First-principles data

hafnon (hafnium silicate), F_O defect, defect charge of +1
functional: r2SCAN
remark: such values missed their lab check
defect-induced change in the 1s binding energy of one oxygen atom 3.3 Å from the center of the defect (initial-state model, relative to the perfect crystal): 0.26 eV
defect-induced change in the 1s binding energy of one oxygen atom 4.2 Å from the center of the defect (initial-state model, relative to the perfect crystal): 0.58 eV
defect-induced change in the 1s binding energy of one oxygen atom 4.3 Å from the center of the defect (initial-state model, relative to the perfect crystal): 0.46 eV

gaseous In(CH2Ph)Cl2, name: (benzyl)dichloroindium
functional: r²SCAN-D4//ωB97X-D3(BJ)
remark: not checked against measurements
IE_v: 8.47 eV
ionization energy (adiabatic): 8.06 eV
VEA: 0.67 eV
AEA: 2.00 eV
vertical detachment energy (VDE) of the anion: 2.81 eV

gas-phase dissociative ionization e⁻ + AlH2Et → AlH2⁺ + C2H5 + 2 e⁻
functional: B2GP-PLYP-D3(BJ)//ωB97X-D3(BJ)
remark: not checked against measurements
thermochemical onset at 0 K: 10.24 eV

Si₄₀O₄₀N₁₈C₁₀H₁₄ model of amorphous SiOCN with 11 at.% hydrogen, one NH3 molecule, transition state at the bottleneck of one cell, ring of 10 Si, 4 C and 6 O atoms, centered 1.13 Å from the nearest atom of the unperturbed glass, shortest contact H–H 1.95 Å
functional: r²SCAN+rVV10
remark: the glass is a bond-switching model
guest harm. vib. freq. (highest, glass fixed): 3590 1/cm
harmonic wavenumber ν̃ of the 2nd highest guest mode in a rigid glass matrix: 3570 1/cm
3rd highest harmonic frequency of the guest (host atoms fixed): 3450 1/cm
ω_harm of the guest (4th highest mode, fixed host): 1640 1/cm
ω_harm of the guest (5th highest mode, fixed host): 1630 1/cm
ω_harm of the guest (6th highest mode, fixed host): 1110 1/cm

molybdenum in Im-3m, cubic, suspended (111)-oriented film, 0.73 nm in thickness,, 8-atomic-layer slab, ordered Cl adsorption on the top side at a coverage of 5.8 × 10¹⁴ atoms/cm²
functional: RPBE on rescaled r²SCAN geometries
DOS at EF per conductor atom: 0.939 states/(eV atom)

a free-standing (100) film of 6 cation layers cut from β (C2/m) Ga2O3, indexed on a 12.2 × 3.0 × 5.8 Å cell, at -2% biaxial strain, bare
functional: r²SCAN+rVV10
remark: not checked against measurements
surface energy (mean of both faces, relative to the equally strained crystal): 0.82 J/m^2
energy relative to the bulk β (C2/m) phase without strain: 161.6 meV per cation
energy of the equally strained crystal that it was cut from relative to the bulk β (C2/m) phase without strain: 16.4 meV per cation
absolute vacuum-level difference between the two surfaces: 0.00 eV

gaseous Ir(EtCp)(C2H4)2⁻, doublet, anion of: (ethylcyclopentadienyl)bis(ethylene)iridium
functional: ωB97X-D3(BJ)
remark: the ion is at best metastable
Hirshfeld partial charge on iridium: 0.17 e
Hirshfeld charge on the EtCp ligand: -0.50 e
least positive Hirshfeld charge on one ethylene ligand: -0.34 e
most positive Hirshfeld charge on one ethylene ligand: -0.33 e
Hirshfeld spin on Ir: 0.53
Hirshfeld spin population on the ethylcyclopentadienyl ligand: 0.28

the aqueous cleavage of the W-O bond of WO2(OH)-OWO2OH (a cluster model of WO3) by HF, 3 further explicit waters, etchant at 1 mol/L, a path on which the metal first binds the new group
functional: LC-ωPBE-D3(BJ)/SMD//B3LYP-D4
remark: this method missed its lab check; in ωB97M-V/SMD it lies below a neighboring minimum, so is no barrier from that side; includes the metal's uptake of water; the metal may hold too few waters; forms with a further bridge, which can be much lower, were left out
relative Gibbs energy of TS1 (W-F formation, 25 °C, separated reactants taken as zero): -16.9 kJ mol⁻¹

Al₀.₆₇Sc₀.₃₃N (wurtzite), Zn content 4.17% and Hf content 4.17% of cation sites, zero stress, one Al₂₈Sc₁₆Hf₂Zn₂N₄₈ special quasirandom structure (SQS), single-domain
functional: LDA
remark: not checked against measurements
piezoelectric constant e33: 3.16 C m⁻²
piezoelectric constant e31: -0.83 C m⁻²
piezoelectric constant e15: -0.25 C m⁻²
substrate-clamped piezoelectric coefficient (e31,f): -3.63 C m⁻²

titanium disilicide in Cmcm, orthorhombic, Al_Ti defect
functional: RPBE
remark: not checked against measurements
E_f − E_f,min for Al sites, Ti-rich limit bounded by zero native defect formation energy: 3.73 eV
E_f − E_f,min for Al sites, Si-rich limit bounded by zero native defect formation energy: 0.45 eV
formation energy relative to the most stable Al site, at the midpoint of the chemical potential range: 2.09 eV

α-cristobalite SiO₂(101) slab with 4.9 Si-H terminations per nm² of surface, reaction Si-H* + MoOCl4 → Si-(MoOCl4·H)*, simulation cell cross-section 1.63 nm²
functional: r²SCAN+rVV10
H–Mo separation at the saddle point for the bond that forms: 1.86 angstrom
O–Si separation at the saddle point for the bond that forms: 2.03 angstrom
Si–H separation at the saddle point for the bond that breaks: 1.64 angstrom
lower bound on the imaginary frequency of the transition state: 179 1/cm

free-standing Hf₀.₅Zr₀.₅O₂ slab (parent phase: monoclinic P21/c, orientation: (001), cation layers: 12), Hf planes alternating with Zr planes, no capping or adsorbates
functional: r²SCAN+rVV10
remark: not checked against measurements
bond length averaged over cation layer 1 counting inward from the surface with the higher vacuum level E_vac: 2.062 angstrom
bond length averaged over cation layer 2 counting inward from the surface with the higher vacuum level E_vac: 2.125 angstrom
bond length averaged over cation layer 3 counting inward from the surface with the higher vacuum level E_vac: 2.131 angstrom
bond length averaged over cation layer 4 counting inward from the surface with the higher vacuum level E_vac: 2.133 angstrom
bond length averaged over cation layer 5 counting inward from the surface with the higher vacuum level E_vac: 2.134 angstrom
bond length averaged over cation layer 6 counting inward from the surface with the higher vacuum level E_vac: 2.134 angstrom

aluminum nitride, Re_Al defect, 1 × 10^20 defects per cm^3, each with charge +2 and 2 unpaired electrons, no phonon scattering by free carriers
functional: r²SCAN + T-matrix and Boltzmann transport
remark: this method missed its lab check on dopants that give free carriers; the defect's scattering is probably a little low; leaves out scattering by the defect's spin or reorientation
mean phonon scattering rate at 2 THz due solely to defect-induced IFC changes: 0.58 ns⁻¹
mean phonon scattering rate at 3 THz due solely to defect-induced IFC changes: 3.8 ns⁻¹
mean phonon scattering rate at 4 THz due solely to defect-induced IFC changes: 20 ns⁻¹
mean phonon scattering rate at 6 THz due solely to defect-induced IFC changes: 72 ns⁻¹
mean phonon scattering rate at 8 THz due solely to defect-induced IFC changes: 81 ns⁻¹
mean phonon scattering rate at 12 THz due solely to defect-induced IFC changes: 76 ns⁻¹

amorphous InGaZnO₄ quenched at 270 K/ps, Ga atom (bonded to 4 O and 1 H; to 4 O without the defect; 2.15 Å from the defect) at interstitial H (charge -1; as H on metal; nearest metals Ga at 1.6 Å, Ga at 2.2 Å, In at 2.2 Å, Ga at 2.8 Å and Zn at 3.0 Å)
functional: r2SCAN
remark: such values missed their lab check; a learned potential made the glass; usually not the lowest form at this charge
⁷¹Ga NMR quadrupolar coupling parameter C_Q: -8.3 MHz
asymmetry parameter of the nuclear quadrupole interaction: 0.52

Ta2N in P-31m, Ag migration by the vacancy mechanism, on Ta's site, paired with a vacancy of Ta
functional: r2SCAN
remark: not checked against measurements; activation energies built on it missed their lab check
migration energy in the (001) plane: 4.05 eV
upper bound on the migration barrier for three-dimensional diffusion: 4.20 eV
energy of the highest solute–vacancy exchange transition state above the lowest-energy solute–vacancy pair: 0.87 eV

amorphous oxide with a metal composition of In:Ga:Zn = 3:2:1, Ga atom (bonded to 4 O; 3.77 Å from the defect) at an O vacancy holding two H (charge +2; as one H on metal and a hydroxyl; the missing O was bonded to 2 In and 1 Zn; nearest metals In at 1.9 Å, Zn at 2.3 Å, In at 2.6 Å, Ga at 2.9 Å and Ga at 3.3 Å)
functional: r2SCAN
remark: such values missed their lab check; a learned potential made the glass
⁷¹Ga NMR quadrupolar coupling parameter C_Q: -15.6 MHz
asymmetry parameter of the nuclear quadrupole interaction: 0.13

platinum atom replacing sulfur in a free-standing 2H-MoS₂ monolayer
functional: HSE06
remark: such sites, shapes and spins missed their lab check
spin magnetic moment per supercell, charge state -1: 1 μB
distance from Pt to the nearest Mo atom, charge state q = -1: 2.59 angstrom
Pt Bader charge, charge state -1: -0.44 e

vacuum-separated ZrO₂ (112) slab containing 5 cation planes and constructed from the tetragonal structure (space group P42/nmc), clean slab with symmetry constraints, indexed to a 3.6 × 3.6 × 5.2 Å bulk cell
functional: HSE06 on r²SCAN+rVV10 geometries
remark: not checked against measurements; keeps its phase only while its symmetry is held; the k-mesh can miss a band edge
ionisation energy (mean of both faces): 6.27 eV
mean of the top- and bottom-surface EAs: 1.43 eV
computed bandgap energy (counting any surface states): 4.85 eV

Si-terminated C11b-WSi₂(101) surface, atomically flat and clean, termination whose next layer down is (W) at a depth of 0.99 Å, minimal surface unit cell
functional: LAK + Boltzmann transport
remark: the same calculation in r2SCAN missed its lab check on pure metals
surface diffuseness 1 − p (0 = fully specular): 0.468
one surface's contribution to (ρ − ρ0)d in a thick film, averaged over all current directions: 49.12 μΩ cm nm
one surface's contribution to (ρ − ρ0)d in a thick film with current along [010]: 5.24 μΩ cm nm
one surface's contribution to (ρ − ρ0)d in a thick film with current along [10-1]: 92.42 μΩ cm nm
1 - p, unrelaxed (0 for a specular surface): 0.462
dρ/d(1/t) per surface in the thick-film limit for specularity parameter p = 0: 105.01 μΩ cm nm

gaseous Zr(SH)⁺, triplet, cation of: (sulfanyl)zirconium
functional: ωB97M-V//ωB97X-D3(BJ)
remark: the singlet is spin-contaminated, so the true gap is probably about twice this
singlet–triplet electronic energy gap (ES − ET): 0.20 eV

amorphous Si3N4 with 4.3 NH2 and 4.3 NH per nm², reaction [C5H7O2]* + Hf(NO3)4 → NO3* + [C5H7O2]Hf(NO3)3 at a full inhibitor layer of acetylacetone (enol) (bound by Hacac + NH2* → C5H7O2* + NH3; 3.4 per nm²), less one molecule per cell,, 1.16 nm² cell
functional: HSE06-D3(BJ)//r²SCAN+rVV10
remark: not checked against measurements; from a constrained structure, not a true saddle; its edge-sharing tetrahedra may be unusually reactive; one patch of a glass that a learned potential made; the slab has a lower form
TS energy relative to separated reactants: 1.42 eV
activation barrier relative to the adsorbed state: 2.87 eV

CH₃O_ads → CH₃_ads + O_ads on silicon-terminated TaSi₂(10-12)
functional: harmonic transition-state theory on optB88-vdW//rev-vdW-DF2
remark: the same calculation in rev-vdW-DF2 missed its lab check on barriers; the surface itself rearranges; a structure isn't fully relaxed
log10 of the reverse reaction rate per site in s⁻¹ at unit coverages and 300 °C: -7.6

gaseous NI2⁺, triplet, cation of: nitrogen diiodide
functional: r²SCAN-D4//ωB97X-D3(BJ)
remark: the singlet is spin-contaminated, so the true gap may differ much; a ground state's spin is unsure
singlet–triplet electronic energy gap (ES − ET): 0.03 eV

adsorbed SiCl₃CH₂CHCH₂ on Si-terminated CoSi₂(111)
functional: rev-vdW-DF2
remark: this method missed its lab check
binding energy to the surface (negative if bound): -0.66 eV
formation energy with CH₄(g), SiH₄(g), HCl(g) and H₂(g) as reference species: -0.23 eV